First-principles data

Crystal  Case  Method  Remark  Result
reaction Rh(EtCp)(cod)* → Rh(cyclo[C(CHCH3)CHCHCHCH])(cod)* + H* on Rh(211) precovered with 11.2 H per nm²  1.78 nm² cell, cod: 1,5-cyclooctadiene  harmonic transition-state theory on RPBE//rev-vdW-DF2  an adsorbate's ring lies on the surface, and has nearly left its metal; may be too fast, as any rise to the separated fragments isn't counted; the reactant is unbound in this method, so this means little  log10 of the forward rate constant in s⁻¹ at 200 °C 5.4; log10 of the forward rate constant in s⁻¹ at 300 °C 6.7; log10 of the forward rate constant in s⁻¹ at 400 °C 7.6
the reaction IrH(CO)4* → Ir(CO)4* + H* on Ir(111) precovered with 5.8 NH per nm²  1.03 nm² cell  harmonic transition-state theory on optB88-vdW//rev-vdW-DF2  the same calculation in rev-vdW-DF2 missed its lab check on clean surfaces' barriers; the layer rearranges into a higher form than its reference, and a lower one may exist; an adsorbed state may be short-lived; may be too fast, as any rise to the separated fragments isn't counted  log10 of the forward rate constant in s⁻¹ at 200 °C 12.3; log10 of the forward rate constant in s⁻¹ at 300 °C 12.5; log10 of the forward rate constant in s⁻¹ at 400 °C 12.7
reaction Ru(acac)2(CO)2* + H* → Ru(acac)(CO)2* + Hacac* on Ru(10-15) precovered with 8.9 H per nm²  1.69 nm² cell, Hacac: acetylacetone (enol), acac: acetylacetonate  harmonic transition-state theory on rev-vdW-DF2  this method missed its lab check on clean surfaces' barriers; DFT didn't follow the whole path; may be too fast, as any rise to the separated fragments isn't counted  200 °C forward rate constant per site at unit coverages, log10(k/s⁻¹) 1.9; 300 °C forward rate constant per site at unit coverages, log10(k/s⁻¹) 4.0; 400 °C forward rate constant per site at unit coverages, log10(k/s⁻¹) 5.5